First-principles data

crystal, case, theory, remark, QCC C_Q for Zn-67 [MHz]
amorphous InGaZnO4, "Zn atom (bonded to 5 O; to 4 O without the defect; 2.74 Å from the defect) at interstitial H (charge -1; as a hydroxyl; nearest metals Ga at 2.5 Å, Zn at 2.7 Å, In at 3.0 Å, In at 3.2 Å and Zn at 3.6 Å)", HSE06 on r2SCAN geometries, "such values missed their lab check; a learned potential made the glass; metals trap two of the electrons, and in HSE06 such forms are almost never as stable as charge +1; includes a lasting rearrangement of the glass", 20.1